- SiGe (F-43m) with Tl on 3.12% of the Ge sites (7.3×10²⁰ cm⁻³), ordered alloy, periodic array of neutral dopants, at the undoped r2SCAN lattice, no spin-orbit coupling: TASK on r²SCAN geometries (remark: the same calculation in HSE06 missed its lab check) calculated ΔEg (undoped host, same hole density, jellium background) 0.018 eV, optical effective mass of the undoped host with the same number of holes in a jellium background 0.294 m_0, unscreened plasma energy of the pristine host with as many holes and a uniform compensating background charge 1.85 eV
- fluorinated (10-10)-oriented wurtzite ZnO, fluorine areal density 11.9×10¹⁴ cm⁻², reaction Zn* + NMe3(g) → Zn(NMe3)* at a top Zn atom (originally bonded to 4 F and 1 O), surface unit cell of 1.34 nm²: rev-vdW-DF2//r²SCAN+rVV10 (remark: not checked against measurements; a state may be metastable; the surface is metastable, as it has a lower form) reaction energy for uptake of the ligand -1.08 eV
- a shorted capacitor of wurtzite GaN (0001) between C-ended TiC(111) electrodes, 8 cation planes thick, rock-salt TiC strained to fit the film, single domain: r²SCAN+rVV10 (remark: not checked against measurements) mean out-of-plane polar cation–anion off-centring in the bulk material 0.64 angstrom
- m-HfO2, hydrogen in an interstitial position complexed with fluorine in an interstitial position, charge +1, C1 symmetry, local vibrational mode: the highest of 3, mainly a stretch of O-H: r²SCAN (remark: the neighbours' giving way would lower it by roughly 2%) anharmonic fundamental frequency in the independent-mode approximation 3364 cm-1, anharmonic v = 0 → 2 transition wavenumber 6519 cm-1, anharmonic fundamental ν01 after H → D isotopic substitution 2487 cm-1, anharmonic isotopic frequency ratio ν_H/νD 1.353, anharmonic frequency shift relative to the harmonic value -5.6 %